Formula & Symmetry & System & Theory & Remark & Result \\
\hline
acid hydrolysis of the Si–Ge bond in the SiGe cluster model Si(OH)$_3$-GeH$_3$ by aqueous H$_3$O⁺ & - & extra explicit waters: 3, etchant: 1 M, mechanism: associative & r2SCAN-D4/SMD//B3LYP-D4 & this method missed its lab check; probably too high, as the hydronium must stay beside the bond & G$_{rel}$ of the reactant complex (RC) at 25 °C, with the infinitely separated reactants set to zero 23.1 kJ mol⁻¹; G$_{rel}$ of the 1st TS (forming Si–O bond, 25 °C, zero at separated reactants) 80.8 kJ mol⁻¹; Gibbs free energy at 25 °C of adduct intermediate Int1 referenced to the infinitely separated reactants 78.3 kJ mol⁻¹; Gibbs free energy of TS2 (Si–Ge bond cleavage with H transfer) relative to the separated reactants at 25 °C 117.4 kJ mol⁻¹; ΔG(IM2) relative to isolated reactants (bond cleaved, new group on central atom, T = 25 °C) 97.3 kJ mol⁻¹; ΔG(separated reactants → product complex) at 25 °C -51.7 kJ mol⁻¹ \\
H-decorated MoS$_2$ single layer, 1.4 H adatoms per nm² & - & 1.40 nm² surface cell & r2SCAN+rVV10 & - & mean Bader charge of added H bonded to 1 S -0.01 e; average H-S distance for added H with 1 bonded S neighbors 1.391 Å \\
carbon (C) & #227 & defect pair of N at a substitutional site and Al at a substitutional site, charge +1, spin 1/2, about Cs symmetry, nucleus: N with 3 C at 1.50 to 1.51 Å and 1 Al at 1.76 Å, part of the defect, 2.9 Å from the atom with the most spin & PBEsol on HSE06 geometries & probably depends on the cell's size & isotropic ¹⁴N hfcc -0.54 MHz; axial part b of the ¹⁴N hyperfine interaction (A∥ = a$_{iso}$ + 2b) 0.28 MHz; ¹⁴N nuclear quadrupole coupling constant -5.18 MHz; local spin population from Voronoi analysis 0.003 electrons \\
CHCHCH* dissociation to C$_2$H$_2$* and CH* on the mixed Ni/Si termination of NiSi(010) (b < a < c setting) & - & - & rev-vdW-DF2 & not checked against measurements & reaction energy for separately adsorbed reactants and products -0.10 eV \\